Calculated properties

| compound | symmetry | system | theory | remark | result |
|---|---|---|---|---|---|
| gaseous AlCl3(AsH3) | - | name: (arsine)trichloroaluminium | binary-encounter-Bethe (BEB) theory on G0W0 levels//ωB97X-D3(BJ) | not checked against measurements | total electron-impact ionization cross section at 100 eV 17.0 Å²; total electron-impact ionization cross section at 200 eV 12.8 Å²; total electron-impact ionization cross section at 500 eV 7.16 Å²; total electron-impact ionization cross section at 1000 eV 4.26 Å² |
| decomposition of surface-bound MoCl₄ to surface-bound MoCl₃ and Cl on Mo(110) with 3.6 coadsorbed C₂H₅ per nm² | - | 1.12 nm² cell | RPBE//rev-vdW-DF2 | it may split as it lands; further bonds break past the saddle; the top lies below the separated reactants or products | activation barrier from the adsorbed reactant -0.06 eV |
| gas-phase protolysis Pt(acac)2 + HN(CH3)2 → Pt(N(CH3)2)(acac) + Hacac | - | Hacac: acetylacetone (enol), acac: acetylacetonate | PBE0-D3(BJ)//ωB97X-D3(BJ) | the same calculation in ωB97M-V missed its lab check on activation energies; the saddle lies below the separated products | activation enthalpy at 298 K (from separated reactants, singlet path) 88.9 kJ/mol |
| amorphous 10:1:1 indium-gallium-zinc oxide | - | In atom (bonded to 5 O; 3.78 Å from the defect) at an O vacancy (charge 0; the missing O was bonded to 4 In; nearest metals In at 1.5 Å, In at 1.9 Å, In at 2.4 Å, In at 2.6 Å and In at 3.7 Å) | HSE06 on r²SCAN geometries | such values missed their lab check, which had only other elements; a learned potential made the glass; includes a lasting rearrangement of the glass | quadrupole coupling C_Q of ¹¹⁵In 162 MHz |
| hydroxylated (0001) surface of α-Al₂O₃ at a bridging OH coverage of 15.3 nm⁻² | - | band of the O-H stretch of hydrogen-bonded OH bonded to two Al (the higher in wavenumber of 2 such; one mode per cell) at the reacting site before the step O-SiMe3* + Al2Me6 → O-Al2Me5* + SiMe4 (earlier: SiMe3(NMe2) binds at O-H and loses NMe2 as HNMe2), 1.4 nm² cell | r²SCAN+rVV10 | - | mean length of the stretching bonds 0.956 Å; Cartesian force constant between the bond's two atoms (along the bond) 50.2 eV/Å²; hydrogen-bond length from H to C 2.00 Å |
| H interstitial in low-density amorphous InGaZnO₄ (5.53 g/cm³) | - | 168-atom sample no. 6 | HSE06 (relaxed in HSE06) + transition-state theory with r²SCAN prefactors | a learned potential made the glass; the activation energy is too high, to judge by measurements | log10 of the defect's diffusivity in cm²/s (charge +1, at 100 °C) -19.4; log10 of the defect's diffusivity in cm²/s (charge +1, at 200 °C) -15.9; log10 of the defect's diffusivity in cm²/s (charge +1, at 400 °C) -12.0 |
| a-In-Zn-O (cation ratio In:Zn = 1:2) | - | O atom (neighbours Zn at 1.95 Å (which has 4 O), Zn at 1.99 Å (4 O), Zn at 2.06 Å (4 O), In at 2.22 Å (4 O); 2.88 Å from the defect) at an O vacancy with one H 3.9 Å away (charge 0; as H on metal; the missing O was bonded to 1 In and 3 Zn; the metals nearest to the vacant site are In at 1.9 Å, Zn at 1.9 Å, In at 2.4 Å, In at 2.6 Å and Zn at 3.2 Å) | HSE06 on r²SCAN geometries | a learned potential made the glass; it may ionize in a larger cell; this form is never the stable one in HSE06 | net s spin on the atom (in its PAW sphere) 0.006 electrons; net p spin on the atom (in its PAW sphere) 0.047 electrons |
| CH₃CH(CH₃)N(a) → CH₃C(CH₃)N(a) + H(a) on the Al-terminated (100) face of NiAl | - | - | rev-vdW-DF2 | this method missed its lab check | activation barrier from the adsorbed reactant 0.17 eV |
| platinum (Pt) | Fm3̄m, no. 225 | Zr solute substituting for Pt at the 60° dislocation with Burgers vector 1/2⟨110⟩, Burgers vector 1/2⟨110⟩, line along ⟨110⟩, glide plane (111), one defect per 8.3 Å of line | PBEsol | - | distance from Zr to its nearest atom (at the core) 2.71 Å; Löwdin charge of Zr (at the core) 0.16 e; distance of its best site from the core's centre 4.8 Å; excess Voronoi volume of its best site in the clean core 2.7 % |
| bare In0.5Ga0.5As(110) | - | etch step HBr(g) → Br (on 1 In) + H (on 1 As) (HBr splitting its H-Br bond, starting over In and As), 1.46 nm² cell | r²SCAN+rVV10 | not checked against measurements; the alloy is an ordered stand-in | adsorption energy before reaction (negative if bound) -0.42 eV; reaction energy (from the separated reactants to the product) -1.35 eV; energy of the same dissociation (from the separated reactants to its lowest product found, which may be bonded otherwise than in the equation) -1.47 eV |
| organosilicate glass (SiCOH) with CH3/Si = 1 (Si₂₂C₂₂O₃₃H₆₆ model) | - | reaction Si-CH3 + H2S → Si-SH + CH4 of one molecule with one Si-CH3 bond, at one 1.84 Å bond picked as typical, with the attacked Si bonded to O at 1.63, O at 1.63, O at 1.63 and C at 1.84 Å, and the leaving C to 3 H and 1 Si at angles of 111°, 111° and 111° to the bond | rev-vdW-DF2 on r²SCAN+rVV10 geometries | barely checked against measurements; the glass is a bond-switching model; probably about 0.2 eV too low, to judge by coupled cluster on molecules | transition-state energy (relative to the free gas and the empty glass) 2.39 eV; activation barrier (from the molecule's lowest state beside the bond) 2.37 eV |
| hydroxylated bixbyite In2O3(111), with 3.4 bridging OH per nm² | - | Sn atom (in C6H18N3Sn; bonded to 3 N, and to O of the surface) of the adsorbed product of the step O-H* + Sn(NMe2)4 → O-Sn(NMe2)3* + HNMe2, coverage 0.56 per nm² | r²SCAN on r²SCAN+rVV10 geometries | the product may have lower forms | Bader charge of Sn (ground state) 2.12 e; Bader charge of Sn (with the core hole, counting its charge) 2.33 e; adsorbate's gain of Bader electrons with the core hole (which overstates the charge transfer) 0.30 |
| zircon-type hafnium silicate | - | Ni-on-Hf substitution (Ni_Hf), charge -1, spin 3/2, about Cs symmetry, nucleus: O with 1 Si at 1.62 Å and 1 Hf at 2.09 Å, 2.35 Å from the atom with the most spin | r²SCAN on HSE06 geometries | - | quadrupole coupling eQVzz/h of ¹⁷O 3.51 MHz; net spin on the atom (in its Voronoi cell) 0.136 electrons |
| Cs adatom on a free-standing 1T-TiS₂ monolayer with a nearest-neighbour S divacancy across the layer, one vacancy in the top and one in the bottom face | - | - | HSE06+rVV10 on r²SCAN+rVV10 geometries | not checked against measurements; the empty opening is metastable; assumes that the spin changes freely | barrier to pass through the sheet from where it lands 3.55 eV |
| gas-phase dissociation NbCl4(OiPr)⁺ → NbCl4 + OiPr⁺ (rearranged) | - | - | ωB97M-V//ωB97X-D3(BJ) | not checked against measurements; the ion is at best metastable | dissociation energy at 0 K -0.70 eV |
| α-cristobalite SiO2(101) with 4.9 single silanols per nm² | - | band of the O-H stretch of weakly hydrogen-bonded OH bonded to Si (the higher in wavenumber of 2 such; 2 modes per cell) at the reacting site before the step O-H* + SiMe3(OEt) → O-SiMe2(OEt)* + CH4, 1.6 nm² cell | r²SCAN+rVV10 | such values missed their lab check in r2SCAN+rVV10; rough for a hydrogen-bonded group | anharmonic wavenumber (Morse estimate) 3582 cm-1 |